Calculated properties

crystal & symmetry & case & method & remark & result & experiment \\
\hline
ordered Cs0.5Rb0.25K0.25F & P2/m & - & HSE06 & - & average of the 6 shortest interatomic distances from the K site 2.796 Å & - \\
WNi6Sn intermetallic & P4/mmm & - & HISS & without LO-TO splitting & top zone-centre optical mode 278 1/cm & - \\
CuHg2GaSe4 & I-4 & - & HISS+SOC & - & average volume per atom 25 Å3/atom & - \\
COSc2 & R-3m & - & MACE-MPA-0 (machine-learned potential) & - & average volume per atom 14 Å3/atom & - \\
ordered HgS0.4Se0.6 & R3m & - & Stillinger-Weber (force field) & - & average volume per atom 27 Å3/atom & - \\
m-hafnium(IV) oxide & - & +3.38% [001]/[010] shear strain & GW (G0W0@r2SCAN) & - & calculated electronic band gap 5.8 eV & unstrained HfO2 (monoclinic, P21/c): band gap = 5.8 eV \\
ordered Mg0.25Cd0.75S & P-43m & - & PBEsol & - & average volume per atom 24 Å3/atom & - \\
LaY3Ag2 intermetallic & P4/mmm & - & HSEsol & - & calculated electronic band gap 0.0 eV & - \\
ordered Sn0.125Si0.875 & P-4m2 & - & HSE06 & - & calculated electronic band gap 0.8 eV & - \\
WP (tungsten monophosphide) & P63/mmc & from an initial WZ structure & optB88-vdW & - & DOS within ~0.2 eV of EF 0.985 states/eV per atom; ⟨vF⟩ 3.915 10⁵ m/s; E − E(Pnma) 638.5 meV atom⁻¹ & - \\
ordered Hf0.5Zr0.5PtGa2 & Amm2 & - & r2SCAN & without LO-TO splitting & top zone-centre optical mode 249 1/cm & - \\
hcp Ru & P63/mmc & -1.5% uniaxial strain along [0001] & GFN1-xTB (tight binding) & - & E_strain 4.139 meV atom⁻¹; uniaxial tensile stress (negative in compression) -6.647 GPa & - \\